| Formula | Symmetry | Functional | Elastic Debye temperature [K] | observed |
|---|---|---|---|---|
| ordered CuIn0.5Al0.5O2 | No. 12 | DFT (PBEsol) | 449.3 | - |
| nickel (Ni) | - | r2SCAN+rVV10 | 520.6 | Debye temperature = 450 K (low-temperature value) |
| Al6AsP3Sb2 | No. 6 | SevenNet-0 (machine-learned potential) | 334.0 | - |
| epsilon-titanium dihydride | No. 139 | r2SCAN meta-GGA | 383.9 | - |
| As6BGa5 | No. 156 | r2SCAN meta-GGA | 368.9 | - |
| ordered Sc0.5In0.5N | No. 166 | DFT (PBE) | 570.7 | - |
| InBP2 | P-4m2 | DFT (PBEsol) | 451.4 | - |
| Be2CoCr | No. 225 | DFT (PBEsol) | 591.9 | - |
| Ga2AlSb3 | C2221 | PET-OMAD-S+D3(BJ) (machine-learned potential) | 248.2 | - |
| zinc (Zn) | No. 69 | optB88-vdW | 201.6 | Zn (hcp, P63/mmc): Debye temperature = 327 K (approximate) |
| 9R-barium germanate | - | rigid-ion Morse (force field) | 458.2 | - |
| Ga2InN3 | No. 186 | DFT (PBEsol) | 502.5 | - |